{"formula": "cubic yttrium(III) oxide", "sg": "Ia-3", "case": "nearest-neighbor Si_Y–V_O pair, charge +2, spin 1/2, on the Y site with 6 O at a mean 2.28 Å, about C1 symmetry, nucleus: Y with 5 O at 2.20 to 2.51 Å, 4.01 Å from the atom with the most spin", "xc": "HSE06 hybrid DFT", "remark": "hardly checked against measurements for such a metal; the orbital term is left out, and may be large; the isotropic part lacks core polarization", "yttrium-89 principal hyperfine coupling closest to zero [MHz]": -58.1, "intermediate-magnitude principal component of A(⁸⁹Y) [MHz]": -58.6, "largest-magnitude principal value of the ⁸⁹Y hyperfine tensor [MHz]": -74.6}